Simulation summary

triclinic HfZr$_{3}$O$_{8}$ (hafnium zirconium oxide) (P-1), interstitial Li atom (Li$_{i}$) by r²SCAN, against HSE06's band edges -> donor ionization energy 0.52 eV, distance of the deepest charge transition level from the closer band edge 0.52 eV
stannite Cu2HgGeS4 (I-42m), interstitial H by a hydrogen-like model (on r²SCAN's band mass) (remark: a hydrogen-like estimate) -> donor ionization energy 0.01 eV, distance of the deepest charge transition level from the closer band edge 0.01 eV
orthorhombic Tm$_{2}$BeO$_{4}$ (thulium beryllium oxide) (Pnma), interstitial H atom (H$_{i}$) by r²SCAN, against HSE06's band edges (remark: 4f levels left out) -> donor ionization energy 2.17 eV, acceptor level position above E$_{v}$ 3.62 eV, distance of the deepest charge transition level from the closer band edge 2.17 eV, E$_{f}$(H_i⁺) at the VBM referenced to H$_{2}$(g) -2.09 eV
monoclinic Ga$_{2}$Ti$_{2}$O$_{7}$ (gallium titanium oxide) (C2/c), interstitial H atom (H$_{i}$) by r²SCAN, against HSE06's band edges -> donor ionization energy 1.27 eV, distance of the deepest charge transition level from the closer band edge 1.27 eV, E$_{f}$(H_i⁺) at the VBM referenced to H$_{2}$(g) -2.58 eV